DFT results

Q: What does transition-state theory on rev-vdW-DF2//r²SCAN+rVV10 give for the reaction [C6H9]* + RuO4 → [C6H9]O2RuO2* at a full inhibitor layer of 1-hexyne (bound by BuCCH → C6H9* + ½ H2; 5.6 per nm²), less one molecule per cell, on pristine TiN(100) (1.78 nm² cell, gas at 10 Pa) (remark: not checked against measurements; an unconfirmed saddle; its electronic state is in doubt; other bonds change too; the adsorbed precursor is ionized, so this holds only at about one per cell; with estimated vibrations)?
A: The log10 of the net rate per site in s⁻¹, ignoring competing reactions (150 °C) is 4.3, the log10 of the net rate per site in s⁻¹, ignoring competing reactions (250 °C) is 4.3 and the log10 of the net rate per site in s⁻¹, ignoring competing reactions (350 °C) is 4.2.

Q: What does transition-state theory on optB88-vdW//r²SCAN+rVV10 give for the reaction MoO2Cl2 → MoO2Cl* + Cl* at a full inhibitor layer of aniline (bound by aniline → C6H6N* + H*; 1.7 per nm²) on bare amorphous HfO2 surface (1.19 nm² cell, gas at 10 Pa) (remark: not checked against measurements; from a constrained structure, not a true saddle; in the adsorbed product the ligand only bridges to the surface; no saddle was found; one patch of a glass that a learned potential made; the product can fall back, so it assumes a further step that takes 1 s; with estimated vibrations)?
A: The log10 of the net rate per site in s⁻¹, ignoring competing reactions (250 °C) is -4.1, the log10 of the net rate per site in s⁻¹, ignoring competing reactions (400 °C) is -5.7 and the log10 of the net rate per site in s⁻¹, ignoring competing reactions (550 °C) is -7.1.

Q: What does transition-state theory on r²SCAN+rVV10 give for the reaction O-H* + AlHMe2 → O-AlHMe* + CH4 (AlHMe2 = hydridodimethylaluminium) at a full inhibitor layer of (dimethylamino)trimethylsilane (bound by SiMe3(NMe2) + H* → SiC3H9* + C2H7N; 0.7 per nm²) on amorphous SiO2 with a methylated surface, used as a model of SiOCH, having 2.8 Si-CH3 and 1.4 OH per square nanometer (1.45 nm² cell, gas at 10 Pa) (remark: not checked against measurements; one patch of a glass that a learned potential made; the slab may have a lower form; with estimated vibrations)?
A: The log10 of the net rate per site in s⁻¹, ignoring competing reactions (150 °C) is -8.0, the log10 of the net rate per site in s⁻¹, ignoring competing reactions (250 °C) is -6.8 and the log10 of the net rate per site in s⁻¹, ignoring competing reactions (350 °C) is -5.9.

Q: What does transition-state theory on rev-vdW-DF2//r²SCAN+rVV10 give for the reaction MoF6 → MoF5* + F* at a full inhibitor layer of butanethiol (bound by BuSH → C4H9S* + ½ H2; 6.1 per nm²) on bare W(110) (1.48 nm² cell, gas at 10 Pa) (remark: not checked against measurements; each molecule is taken to wait as the bound ion; from a constrained structure, not a true saddle; other bonds change too; the adsorbed precursor is ionized, so this holds only at about one per cell; the inhibitors move aside, over an unknown barrier; the top may be a constrained point on the way into the layer; with estimated vibrations)?
A: The log10 of the net rate per site in s⁻¹, ignoring competing reactions (250 °C) is -10.5, the log10 of the net rate per site in s⁻¹, ignoring competing reactions (400 °C) is -7.6 and the log10 of the net rate per site in s⁻¹, ignoring competing reactions (550 °C) is -6.4.

Q: What does transition-state theory on optB88-vdW//r²SCAN+rVV10 give for the reaction C4H9S* → C4H8 + SH* at a full inhibitor layer of butanethiol (bound by BuSH → C4H9S* + ½ H2; 5.9 per nm²) on bare Cu(100) (1.01 nm² cell) (remark: r2SCAN+rVV10 missed its lab check on layers' densities and losses; the loss may only thin the layer; with estimated vibrations)?
A: The log10 of the net rate per site in s⁻¹, ignoring competing reactions (150 °C) is -4.2, the log10 of the net rate per site in s⁻¹, ignoring competing reactions (250 °C) is -0.8, the log10 of the net rate per site in s⁻¹, ignoring competing reactions (350 °C) is 1.5 and the log10 of the net rate per site in s⁻¹, ignoring competing reactions (450 °C) is 3.1.

Task: estimate the transition-state theory on rev-vdW-DF2//r²SCAN+rVV10 result for the reaction Ru(EtCp)(dmpd) → Ru(EtCp)* + dmpd* (Ru(EtCp)(dmpd) = (2,4-dimethylpentadienyl)(ethylcyclopentadienyl)ruthenium) on bare C54-TiSi2(001) (1.57 nm² cell, gas at 10 Pa) (remark: this method missed its lab check on sticking probabilities; a higher saddle may lie on the way; its electronic state is in doubt; the adsorbed molecule has a nearly broken bond; the saddle may be that of another motion; the slab has a lower form).
Answer: log10 of the net rate per site in s⁻¹, ignoring competing reactions (150 °C) 4.2, log10 of the net rate per site in s⁻¹, ignoring competing reactions (250 °C) 4.1, log10 of the net rate per site in s⁻¹, ignoring competing reactions (350 °C) 4.0 and log10 of the net rate per site in s⁻¹, ignoring competing reactions (450 °C) 3.8

Task: estimate the transition-state theory on optB88-vdW//r²SCAN+rVV10 result for the reaction O-H* + MoO2(acac)2 → O-MoO2(acac)* + Hacac (MoO2(acac)2 = bis(acetylacetonato)dioxomolybdenum) at a full inhibitor layer of acetic acid (bound by AcOH + OH* → C2H3O2* + H2O; 5.4 per nm²), less one molecule per cell, on amorphous Al2O3 with 7.2×10¹⁴ OH/cm² (1.11 nm² cell, gas at 10 Pa) (remark: not checked against measurements; one patch of a glass that a learned potential made; the inhibitors move aside, over an unknown barrier; the reference layer relaxed to a lower form; the slab has a lower form; with estimated vibrations).
Answer: log10 of the net rate per site in s⁻¹, ignoring competing reactions (150 °C) -18.8, log10 of the net rate per site in s⁻¹, ignoring competing reactions (250 °C) -14.8 and log10 of the net rate per site in s⁻¹, ignoring competing reactions (350 °C) -13.1

Task: estimate the transition-state theory on rev-vdW-DF2//r²SCAN+rVV10 result for the reaction RuO4 → RuO3* + O* at a full inhibitor layer of 1-octanethiol (bound by OctSH → C8H17S* + ½ H2; 5.7 per nm²), less one molecule per cell, on clean (0001) surface of ruthenium (1.57 nm² cell, gas at 10 Pa) (remark: not checked against measurements; from a constrained structure, not a true saddle; its electronic state is in doubt; the product can fall back, so it assumes a further step that takes 1 s; the reference layer relaxed to a lower form; with estimated vibrations).
Answer: log10 of the net rate per site in s⁻¹, ignoring competing reactions (150 °C) 2.8, log10 of the net rate per site in s⁻¹, ignoring competing reactions (250 °C) 2.4 and log10 of the net rate per site in s⁻¹, ignoring competing reactions (350 °C) 2.1

Q: What does transition-state theory on rev-vdW-DF2//r²SCAN+rVV10 give for the reaction MoCl5 → MoCl4* + Cl* at a full inhibitor layer of pinacolborane (bound by HBpin → BC6H12O2* + ½ H2; 2.6 per nm²), less one molecule per cell, on bare Mo(110) (1.54 nm² cell, gas at 10 Pa) (remark: not checked against measurements; an upper limit; its electronic state is in doubt; other bonds change too; with estimated vibrations)?
A: The log10 of the net rate per site in s⁻¹, ignoring competing reactions (250 °C) is 4.1, the log10 of the net rate per site in s⁻¹, ignoring competing reactions (400 °C) is 4.1 and the log10 of the net rate per site in s⁻¹, ignoring competing reactions (550 °C) is 4.0.

Task: estimate the transition-state theory on r²SCAN+rVV10 result for the reaction [C6H6N]* + HfCl4 → Cl* + [C6H6N]HfCl3 at a full inhibitor layer of aniline (bound by aniline + OH* → C6H6N* + H2O; 4.9 per nm²), less one molecule per cell, on ZnO(0001) (wurtzite, hydroxylated, bridging OH 5.6/nm²) (1.44 nm² cell, gas at 10 Pa) (remark: not checked against measurements; from a constrained structure, not a true saddle; in the adsorbed product the ligand only bridges to the surface; the constraint may raise the top; the polar slab has an unscreened field; with estimated vibrations).
Answer: log10 of the net rate per site in s⁻¹, ignoring competing reactions (150 °C) -7.2, log10 of the net rate per site in s⁻¹, ignoring competing reactions (250 °C) -6.0 and log10 of the net rate per site in s⁻¹, ignoring competing reactions (350 °C) -5.2

Q: What does transition-state theory on optB88-vdW//r²SCAN+rVV10 give for the reaction Mo(C6H6)(C6H5)* + H2 → Mo(C6H5)(H2)* + C6H6 (with the co-reactant's H-H bond parted) on Cu2O(100) with 5.6 bridging OH per nm² (a model of copper's native oxide), carrying the product of Mo(C6H6)2 → C12H11Mo* + H* (by C-H scission) (1.43 nm² cell, gas at 10 Pa) (remark: not checked against measurements; a higher saddle may lie on the way; a lower path may exist; an approximate top, which may be no true saddle; an unconfirmed saddle; the precursor's own reaction is doubtful; with estimated vibrations)?
A: The log10 of the net rate per site in s⁻¹, ignoring competing reactions (150 °C) is -12.2, the log10 of the net rate per site in s⁻¹, ignoring competing reactions (250 °C) is -9.2, the log10 of the net rate per site in s⁻¹, ignoring competing reactions (350 °C) is -7.0 and the log10 of the net rate per site in s⁻¹, ignoring competing reactions (450 °C) is -5.5.